crystal, symmetry, case, functional, remark, electron affinity [eV], experimental value
BiP, R3m, "(11-20) surface, 10.2 Å film", SCAN, -, 4.30, -
Ga₂AlP₃, I4̄m2, "(100) surface plane, 7.7 Å thin film", PBEsol+D3(BJ), -, 4.24, -
RhF₃, R3̄c, "(112̄0) surface plane, 7.3 Å thin film", BLYP, -, 6.57, -
Cd₃HgSeTe₃, R3m, "(112̄0) surface plane, 6.8 Å thin film", DFT-PBE, -, 3.58, -
ordered Ge₀.₅Si₀.₅O₂, Cmmm, "(010) surface plane, 12.3 Å thin film", DFT-PBEsol, -, 5.44, -
ordered AlAs₀.₅Sb₀.₅, R3m, "(112̄0) surface plane, 18.7 Å thin film", DFT (LDA), -, 4.55, -
ordered Ga₀.₂Al₀.₈Sb, Imm2, "(100) surface plane, 8.7 Å thin film", revTPSS, -, 4.10, -
3R-MoSe2, R3m, "sheet, 3 layers", r2SCAN+rVV10, doubtful, 4.20, -
InGa2P3, Cmc21, "(110) surface, 3.9 Å film", PBEsol+D3, -, 3.48, -
Na₄AgCl₅, Immm, "(100) surface plane, 6.0 Å thin film", DFT-PBE, -, 3.49, -
SnGeO4, I41md, "(110) surface, 7.0 Å film", hybrid DFT (HSE06), -, 6.02, -
CdZnTe2, P3m1, "(11-20) surface, 6.8 Å film", DFT-PBE, -, 3.59, -
TiVO₄, Pmn2₁, "(100) surface plane, 3.7 Å thin film", PBE+U, doubtful: the result may owe much to the strain of another method's geometry, 4.30, -
ferroelectric orthorhombic ZrO₂, -, "(100) surface plane, 7.9 Å thin film", DFT-PBEsol, "doubtful: the cells may differ in a second way, such as a distortion that only some of them made, so their differences needn't come from the stated change", 3.74, ZrO2 (phase not stated): electron affinity 2.4 eV
Ga₃Al₂As₄Sb, R3m, "(112̄0) surface plane, 6.1 Å thin film", DFT-PBEsol, -, 4.94, -
KLaTi₂O₆, I4̄2m, "(100) surface plane, 11.1 Å thin film", DFT-PBE, -, 3.57, -
ordered Ga₀.₄Al₀.₆Sb, Imm2, "(100) surface plane, 6.5 Å thin film", SCAN, -, 4.79, -
Si, -, "(001) surface plane, H-terminated 13.7 Å slab", DFT-PBE, -, 3.90, -
MnBi₂Te₄, -, 2D slab, DFT (r2SCAN), -, 3.90, -
Si3H, -, sheet, HSE06@PBE, -, 3.46, -
YNbO₄, P2/c, "(001) surface plane, 10.6 Å thin film", DFT-PBE, -, 3.69, -
SrCl₂, Pnnm, "(010) surface plane, 13.3 Å thin film", r2SCAN+D3(BJ), -, 2.09, -
Hf₂ZrS₆, C2/m, "2D slab, 2L", DFT (LDA), -, 5.59, -
GeSSe, P3m1, "2D slab, 2L", r2SCAN+D3(BJ), doubtful, 6.14, -
PdPtSe₂S₂, P1̄, "2D slab, 2L", rev-vdW-DF2, -, 4.45, -
BaS₂, C2/c, "(010) surface plane, 9.6 Å thin film", DFT-PBE, -, 2.68, -
monoclinic KO₃Cl, P2₁/m, "(010) surface plane, 8.4 Å thin film", DFT-PBEsol, -, 1.56, -
fluorite-type SrF₂, -, "(110) surface plane, 10.4 Å thin film", DFT (r2SCAN), -, 0.50, -
ordered In₀.₅Ga₀.₅Sb, P3m1, "(112̄0) surface plane, 4.5 Å thin film", DFT-PBE, -, 3.55, -
ordered Mg₀.₅Zn₀.₅O, -, "(112̄0) thin film, thickness ≈ 8 Å, indexed as {110} in the underlying cubic cell, Ni substituted for the outermost Mg", DFT-PBE, -, 4.89, -
α-cristobalite GeO2, P41212, "(001) surface, 10.8 Å film", HSE06@PBE, -, 5.34, -
CsTlClI, P4mm, "(110) surface plane, 6.8 Å thin film", r2SCAN+D3(BJ), -, 1.31, -